| Crystal | System | Theory | Remark | Solution energy with chemical potentials set by B1 SrO and m-ZrO<sub>2</sub> [eV per Sr] | Dopant-induced shift in the vacuum-level step ΔE<sub>vac</sub> (dopant side minus far side) [eV] |
|---|---|---|---|---|---|
| freestanding (-111)-oriented monoclinic ZrO<sub>2</sub> (P21/c) thin film with a thickness of 6 cation layers | bare, doped with 1 Sr for Zr and 1 O vacancy per 44 Å² cell, dopants in the second cation layer | LDA on r2SCAN+rVV10 geometries | not checked against measurements; includes a move of the O vacancy to the surface | 0.510 | -0.58 |